r2SCAN predicts that an O atom (neighbours Ga at 1.87 Å (which has 4 O), Zn at 1.89 Å (4 O), Zn at 1.94 Å (4 O); 2.39 Å from the defect) at interstitial H (charge 0; as H on metal; nearest metals Zn at 1.8 Å, Ga at 2.2 Å, Zn at 2.4 Å, Zn at 2.6 Å and Ga at 2.7 Å) in amorphous InGaZnO4 (cooled at 3 K/ps) (remark: a learned potential made the glass; this form is never the stable one in HSE06) has an atomic s spin population ρ_s in the PAW sphere of 0.004 electrons and a p component of the local spin magnetization in the PAW sphere of 0.124 electrons.
HSE06 gives substitutional Ti–Te vacancy complex, with Ti at the Mo site, in freestanding monolayer 2H-MoTe2 (remark: may be a broken-symmetry spin state; such sites, shapes and spins missed their lab check) a net spin magnetic moment (q = 0) of 2 Bohr magnetons.
LAK on r²SCAN geometries gives a Zn atom (bonded to 4 O; 3.29 Å from the defect) at interstitial H (charge -1; as H on metal; nearest metals In at 1.8 Å, In at 2.5 Å, In at 2.9 Å, In at 3.2 Å and Zn at 3.3 Å) in In-Ga-Zn oxide (amorphous, 2:1:3 metal atomic ratio) (remark: such values missed their lab check; a learned potential made the glass; usually not the lowest form at this charge) a C_Q(⁶⁷Zn) of -9.1 MHz.
r2SCAN gives vacancy-mediated migration of iron in NiSi (space group Pnma) (on Ni's site, paired with a vacancy of Ni, axes b < a < c, rich limits set by the pure elements or spontaneous vacancies, ignoring other compounds) (remark: this method missed its lab check; an upper bound; diffusion in real samples may be far faster) an activation energy for diffusion including vacancy formation in the nickel-rich limit of 4.50 eV and an activation energy for diffusion including vacancy formation in the silicon-rich limit of 3.55 eV.
r²SCAN+rVV10 gives the etch step *Mo + *I → MoI(g) (the Mo is an adatom, and takes I from the terrace) on Mo(110) with a terrace I density of 0.9 per nm² (1.12 nm² cell) an interatomic Mo-I distance in the activated complex (bond made by the reaction) of 3.19 Å, a length of the shortest of 3 scissile Mo-I bonds in the transition-state geometry of 2.93 Å, a length of the longest of 3 scissile Mo-I bonds in the transition-state geometry of 4.35 Å and a lower bound on ν‡, the imaginary frequency at the saddle point of 28 1/cm.
optB88-vdW//rev-vdW-DF2 gives the reaction CHCHCHCH* → CHCHCH* + CH* on N/Ti-terminated TiN(100) (remark: not checked against measurements) a reaction energy with each species adsorbed separately of 1.45 eV.
PBE0-D3(BJ)//ωB97X-D3(BJ) predicts that the gas-phase dissociative ionization e⁻ + Nb(NtBu)H → Nb(NtBu)⁺ + H + 2 e⁻ (remark: not checked against measurements) has a thermodynamic threshold (T = 0 K) of 9.16 eV.
r²SCAN-D4//ωB97X-D3(BJ) predicts that the gas-phase dissociative ionization e⁻ + AlMe2(OtBu) → AlMe2 + OtBu⁺ (rearranged) + 2 e⁻ (remark: not checked against measurements) has a thermodynamic threshold (T = 0 K) of 10.74 eV.
r²SCAN+rVV10 gives lutetium-doped ZrO2 in the polar Pca2_1 phase, Lu on 6.25% of cation sites with compensating V_O on 1.56% of O sites ((001) film at -2% biaxial strain, one quasi-random Zr30Lu2O63 cell) (remark: not checked against measurements) an average low-frequency dielectric constant at constant strain of 23.5, an ε_zz^S (static, z along the film normal) of 27.1, a ⟨ε_∞⟩ of 4.99, an ε_11^S (static, a = long axis) of 19.7, a static dielectric constant along b at fixed strain of 23.7 and a static dielectric tensor component ε_33 at fixed strain, with 3 along the polar axis c of 27.1.
rev-vdW-DF2 predicts that a C5H5 overlayer on Si-terminated Mo3Si(110) (2.03 nm² cell) has a Φ(θ = 0.5 nm⁻²) of 4.32 eV, an adsorbate Bader charge, averaged over the adlayer, at 0.5 adsorbates/nm² of -1.19 e, a Φ(θ = 1.5 nm⁻²) of 4.07 eV, an adsorbate Bader charge, averaged over the adlayer, at 1.5 adsorbates/nm² of -0.78 e, a Φ(θ = 2.0 nm⁻²) of 4.01 eV and an adsorbate Bader charge, averaged over the adlayer, at 2.0 adsorbates/nm² of -0.73 e.
r²SCAN+rVV10//rev-vdW-DF2 predicts that the splitting of surface-bound Mo(NH)Cl into surface-bound Mo(NH) and one chlorine adatom on the (001) face of beta-Mo2N terminated by molybdenum and nitrogen (remark: this method puts whole depositions too far uphill; the program warned about an electronic state) has a reaction energy with each species adsorbed separately of 0.95 eV.
r²SCAN + T-matrix and Boltzmann transport gives substitutional silicon on the zinc site in ZnO (charge +2, no free-carrier scattering, 1e20 defects/cm³) (remark: this method missed its lab check on dopants that give free carriers; the defect's scattering is probably a little low; the longest shear waves are probably too slow) a mean phonon-defect scattering rate at 0.5 THz (force-constant perturbation only) of 0.022 ns⁻¹ and a mean phonon-defect scattering rate at 1 THz (force-constant perturbation only) of 0.35 ns⁻¹.
RPBE on r²SCAN geometries predicts that an extra Rh atom in amorphous W2C (relaxed from the largest voids, mean over sites) (remark: the same calculation in r2SCAN missed its lab check; a learned potential made the glass; the glass settled further at some sites; other atoms move most in some hops; single hops understate the barrier to diffusion) has a minimum migration energy for one hop of 2.14 eV and a solution energy at the saddle point of the lowest-barrier hop, relative to bulk Rh of 2.52 eV.
RPBE//rev-vdW-DF2 gives Ni(tmeda)(CH3)Cl adsorbed on Ni(111) (tmeda: tetramethylethylenediamine) (remark: the same calculation in rev-vdW-DF2 missed its lab check) a formation energy (reference states: Ni(s), CH4(g), NH3(g), HCl(g), H2(g)) of 8.36 eV.
r²SCAN ΔSCF on r²SCAN+rVV10 geometries gives an N atom (bonded to H and 2 Si, and to Ta of the surface) of intact adsorbed SiMe3(NHSiMe3) on clean cubic TaN(100) in a distorted geometry (coverage 0.65 per nm²) (remark: its lab check passed, but had no case like this; the thin slab distorts; the surface is metastable, as it has a lower form; the slab is probably too thin, so it may be 0.4 eV off; at best metastable, as a reacted form is lower) an initial-state component of the N 1s binding energy shift with respect to the substrate line of -0.07 eV.
LDA gives wurtzite ZnO with Mg on 66.7% of the cation sites ((0001) film at +1% biaxial strain, one quasi-random Mg32Zn16O48 cell) (remark: the same calculation in r2SCAN+rVV10 missed its lab check) a high-frequency relative permittivity ε_∞ perpendicular to c of 3.43 and an electronic contribution-only relative permittivity ε_∞,33, 3 ∥ c of 3.52.
rev-vdW-DF2//r²SCAN+rVV10 gives the etch reaction MgCl2(s) + NMe3(g) → MgCl2(NMe3)(g) of bulk MgCl2 (space group R-3m) (remark: only r2SCAN+rVV10 has a lab check's verdict) an overall energy of reaction per atom etched of 1.14 eV.
r²SCAN+SOC gives PdLi2Sb (space group F-43m) (r2SCAN structure) an average Fermi velocity of 8.47 ×10⁵ m/s.
ωB97M-V without VV10//ωB97X-D3(BJ) gives gaseous SeHBr (name: bromohydridoselenium) (remark: not checked against measurements) a static electronic polarizability (α_xx + α_yy + α_zz)/3 of 7.69 Å^3.
scalar-relativistic ωB97M-V gives an isolated pair of neutral Mg and S atoms (lowest electronic state found, spin-unrestricted) (remark: unlike r2SCAN's) a net number of unpaired electrons at 0.125 Å of 2, a net number of unpaired electrons at 0.15 Å of 2 and a net number of unpaired electrons at 0.3 Å of 2.
HSE06-D3(BJ)//r²SCAN+rVV10 gives the reaction [C5H12O2Si]H* + RuO4 → [C5H12O2Si]ORuO2(OH)* at a full inhibitor layer of trimethoxy(propyl)silane (bound by Si(nPr)(OMe)3 + H* → SiC5H13O2* + CH4O; 2.8 per nm²), less one molecule per cell, on amorphous SiO2 surface with an OH density of 4.1 nm⁻² (1.45 nm² cell) (remark: not checked against measurements; one patch of a glass that a learned potential made; the slab has a lower form) a ΔE_r for forming the adsorbed products from the non-interacting reactants of -2.45 eV.
optB88-vdW//rev-vdW-DF2 gives SiClOC(CH3)(CHC(CH3)(O))(a) fragmentation to acac(a) + SiCl(a) on (011)-oriented IrSi with a terminating layer of Si (axes chosen so that b < a < c) (acac: acetylacetonate) (remark: not checked against measurements) a reaction energy with each species adsorbed separately of 0.95 eV.
transition-state theory on PBE0-D3(BJ) gives the gas-phase reaction WO2(OiPr)2 → WO2(OH)(OiPr) + propene (remark: not checked against measurements) a log10 k∞ (s⁻¹) at 200 °C of -9.3, a log10 k∞ (s⁻¹) at 300 °C of -5.2 and a log10 k∞ (s⁻¹) at 400 °C of -2.3.
r2SCAN gives the N_O-H complex near the amorphous Al2O3/bixbyite In2O3(001) interface (7.2 Å into the bixbyite In2O3 from interface 1) (remark: one site in one model; a metastable level in HSE06; the passivant doesn't stay bonded at the defect; the same calculation in HSE06 missed its lab check) a +3/+2 transition level above the VBM of bixbyite In2O3 of 0.77 eV, a +2/+1 transition level above the VBM of bixbyite In2O3 of 0.29 eV and a +1/0 transition level above the VBM of bixbyite In2O3 of 0.23 eV.
LAK ΔSCF on r²SCAN geometries predicts that a Zn atom (neighbours O at 1.98, 2.00, 2.02 and 2.07 Å; nearest metal Ga at 3.03 Å) in In-Ga-Zn oxide (amorphous, 1:3:2 metal atomic ratio) (defect-free, quenched sample 3) (remark: not checked against measurements; a learned potential made the glass) has a Zn 2p XPS binding energy shift vs. the mean over Zn atoms in the defect-free film of -0.18 eV.
PBE0-D3(BJ) on r²SCAN+rVV10 geometries predicts that one NH3 molecule in F-doped silicon oxide (SiOF) with 7 at.% F (amorphous Si36F8O68 model) (at one cell's lowest site, centred 2.32 Å from the nearest atom of the undisturbed glass, closest contact H to F 2.00 Å) (remark: not checked against measurements; the glass is a bond-switching model) has a gas insertion energy E_ins (w.r.t. the free gas, negative for binding) of -0.57 eV.
HISS gives H_i in a-In-Ga-Zn-O (In:Ga:Zn = 1:4:1) (Fermi level at the conduction band minimum, against ½H2) (remark: a learned potential made the glass; not checked against measurements) a standard deviation of the formation energy over sites, charge state +1 of 0.31 eV and a width (standard deviation) of the distribution of formation energies over sites for charge -1 (hydride centers only at -1) of 0.48 eV.
rev-vdW-DF2 predicts that Co-doped stepped Ir(211) (one dopant atom on the Ir site 2.2 Å below the surface) (remark: this method missed its lab check on pure metals) has a substitution energy E_sub (Co from FM bulk Co, Ir to bulk Ir) of -0.12 eV and a segregation energy ΔE_seg referenced to a like site 4.6 Å beneath the surface (negative values favour this site) of -0.34 eV.
one-shot HSE06 on r²SCAN+rVV10 orbitals and geometries gives a slab model of the monoclinic Hf0.5Zr0.5O2 (111) surface (P21/c, free-standing, 3 cation layers) (Hf and Zr in alternate planes, with 4 H2O taken up on each face per 49 Å² cell) (remark: not checked against measurements) a formation energy relative to monoclinic P21/c bulk and gas-phase H2O at 0 K of -38.0 meV per cation.
r²SCAN ΔSCF on r²SCAN+rVV10 geometries predicts that a surface Hf atom (bonded to 5 O, and to F of the adsorbate; 1.1 Å below the adsorbate-free surface's top heavy atom) beside reacted F2 (split into 2 × F (on Hf)) on clean m-HfO2(-111) (coverage 0.76 per nm²) (remark: its lab check passed, but had no case like this; its calibration, in a metal, may not carry over; other products may be lower; less sure for a transition metal in a compound) has a Hf 4f7/2 BE (vs. E_vac of the adsorbate-free surface, one-point calibration to experiment) of 21.79 eV.
ωB97M-V/C-PCM//B3LYP-D4 predicts that Si-Cl cleavage by H2O(l) in SiCl2(OH)-Cl (3 further explicit waters, in pure water, associative path) (remark: this method missed its lab check) has a ΔG‡ at 25 °C (maximum rise in G from the reactants or any prior minimum) of 35.6 kJ mol⁻¹ and a base-10 logarithm of the per-bond Eyring rate (s⁻¹) in neat water at 25 °C of 6.6.
CCSD(T)//ωB97X-D3(BJ) gives gaseous Rh(O)H2 (name: dihydridooxorhodium) (remark: not checked against measurements) a VIE of 9.39 eV, an adiabatic ionization energy (rearranged cation) of 8.67 eV, a VEA of 2.02 eV, an EA_ad of 2.20 eV and an E(neutral) − E(anion) at the anion's equilibrium geometry of 2.25 eV.